CaGaO(BO3) [Ccc2, No. 37], point defect Tm_Ca | r²SCAN with HSE06 band edges | unpaired electron count excluding 4f shells at charge +1 0.00 | unpaired electron count excluding 4f shells at charge 0 1 | unpaired electron count excluding 4f shells at charge -1 0.00
AlVMoO7 [Pnma, No. 62], (010) slab, top layer half a layer of O, then half a layer of O, AlVMoO3, 2 O, 2 O and AlVMoO3, from the bulk band edges | HSE | electron affinity χ 5.8 eV
La2RhN3 [Immm, No. 71], (011) slab, top layer La, then N | r²SCAN | workfunction 2.0 eV
K2Zn(NH2)4 [P-1], (001) surface, ending in H over H | r²SCAN | displacement of surface hydrogen atoms away from the middle of the slab 0.01 Å
BaLaBS4 [P21/m], (110) surface, ending in B over half a plane of S and S, from the bulk band edges | r²SCAN | ionization potential 6.1 eV
Sc5O7 [C2/m], (001) surface, ending in O over Sc | r²SCAN | workfunction 2.3 eV
Ca4SiN4 [P21/c, No. 14], point defect Li_Ca, site 4e at 0.35 0.65 0.23 | HSE | E(0/-) - E_VBM 0.61 eV | E_CBM - E(0/-) 1.85 eV
NiFe5O8 [R-3m], (10-11) surface, ending in Fe over Fe and 4 O | r²SCAN | workfunction 3.7 eV
α-Mg2V2O7 [P21/c, No. 14], point defect Li_Mg, site 4e at 0.31 0.11 0.18, in the growth that favours it most | r²SCAN with HSE06 band edges | formation energy with the Fermi level at midgap 0.77 eV
Cu2ZnGaTe4 [I-42m, No. 121], (101) slab, top layer half a layer of Zn, then Te | r²SCAN+rVV10 | γ_avg 0.61 J m⁻² | average of the principal surface stresses (mean of both faces, tension positive) 0.3 N/m
BaCr(PO4)2 [C2/m, No. 12] | r²SCAN | P–O nearest-neighbor distance 1.51 Å | Cr–O nearest-neighbor distance 1.83 Å | Ba–O nearest-neighbor distance 2.77 Å
BaVN2 [Cmce, No. 64], (021) slab, top layer Ba, then N, from the bulk band edges | HSE | ionization potential 2.7 eV
Co2ClF3 [C2/m, No. 12] | r²SCAN+U+rVV10 | E_exf per unit area 10.9 meV Å⁻² | E_exf per atom 33 meV atom⁻¹ | exfoliation energy relative to a lower-energy bulk stacking 12.2 meV Å⁻² | monolayer ionization potential 7.49 eV
2H-WS2 [P63/mmc], Ge on W's site, in the growth that favours it most | r²SCAN+rVV10 with HSE06 band edges | formation energy with the Fermi level at midgap 3.41 eV
AlAs, S migration by the vacancy mechanism, zinc-blende, on As's site, paired with a vacancy of As, charge +2 | CCSD(T) embedded in RPA+ (remark: The guest and the vacancy have formal charges of one sign, so they may repel, and be kept together only by the definition; this method missed its lab check) | ΔE_m for three-dimensional migration 2.45 eV
SrCr2O4 [Pmmn, No. 59], (011) slab, top layer half a layer of O, then Sr | r²SCAN+U | γ_avg 1.43 J m⁻² | position of filled surface states above the valence band edge 0.95 eV | empty surface state depth below E_C 0.82 eV | average of the principal surface stresses (mean of both faces, tension positive) 1.2 N/m
Ni2.167Co0.833V2O8 [Cmce], random alloy | HSE | theoretical energy band gap 3.4 eV
Sr2P6O17 [P21], Y on Sr's site, site 2a at 0.19 0 0.38 | HSE | E(+/-) - E_VBM 4.98 eV | E_CBM - E(+/-) 2.51 eV
LiInW2O8 [C2/c], (110) surface, ending in O over O, from the bulk band edges | r²SCAN | electron affinity χ 5.3 eV
β-CrAsO4, (110) slab, top layer O (out of 3 O), then 2 O (out of 3 O) and O, from the bulk band edges | r²SCAN+U | ionization potential 7.5 eV
Na2MnP2O7 [P-1, No. 2], (100) slab, top layer O, then MnO, from the bulk band edges | r²SCAN+U | ionization potential 4.9 eV
HgZn2Se3 [Cc], Li on Zn's site, site 4a at 0.0 0.25 0.51, in the growth that favours it most | r²SCAN+rVV10 with HSE06 band edges | formation energy with the Fermi level at midgap 0.17 eV
Ti2VC2 [C2/m], (010) surface, ending in Ti2VC2 over Ti2VC2 | r²SCAN | displacement of surface titanium atoms away from the middle of the slab -0.10 Å | displacement of surface carbon atoms away from the middle of the slab 0.06 Å | displacement of surface vanadium atoms away from the middle of the slab -0.12 Å
Cu3POSe3 [Cm, No. 8], point defect Br_Se, site 4b at 0.03 0.26 0.84, in the growth that favours it most | r²SCAN with HSE06 band edges | formation energy with the Fermi level at midgap 1.01 eV
MnPdO6 [P1, No. 1] | HSE | theoretical electronic band gap of a single layer 1.88 eV
Cs2CdSn3Se8 [P212121], Li on Cd's site | HSE (remark: further charges may be stable) | E(0/-) - E_VBM 0.62 eV | E_CBM - E(0/-) 1.40 eV
TiAl3 [I4/mmm, No. 139], isolated Ge solute atom | r²SCAN (remark: it replaces Al; with a chemical potential of -0.34 eV for the replaced atom) | E_sol relative to the pure solute element -0.26 eV
CaY2ZrO6 [R3], Y vacancy, site 3a at 0 0 0.72 | r²SCAN with HSE06 band edges | zero-phonon transition energy for electron capture by the q = -2 defect 4.31 eV | reorganization energy for electron capture by the q = -2 defect 1.21 eV | average phonon energy ⟨ħω⟩ for electron trapping at a defect of charge -2 49 meV | S (Huang–Rhys, lower bound) for e⁻ capture at q = -2 25.0 | classical energy barrier to non-radiative electron capture by the defect in charge state -2 1.98 eV | free-to-bound emission peak (radiative electron capture, initial q = -2) 3.10 eV
ZnF2 [Pbcn, No. 60], (001) slab, top layer F, then Zn | r²SCAN | position of filled surface states above the valence band edge 0.52 eV | average surface stress (f_xx + f_yy)/2 (positive in tension) 1.1 N/m
Mn2TiO6 [C2/m, No. 12] | r²SCAN+U+rVV10 | vertical distance between the top and bottom atoms of a layer 1.91 Å | centre-to-centre layer separation in the crystal 4.40 Å | shortest interlayer contact 2.97 Å
KBa4Sb3O [I4/mcm, No. 140], point defect V_Sb^0, site 8h at 0.38 0.88 0, Sb-rich | r²SCAN+rVV10 | formation energy 2.4 eV
In2Se2S [I41md], In vacancy | r²SCAN+rVV10 with HSE06 band edges (remark: further charges may be stable) | number of unpaired electrons (q = +1) 0.00 | number of unpaired electrons (q = -1) 0.00 | number of unpaired electrons (q = -2) 1 | number of unpaired electrons (q = -3) 0.00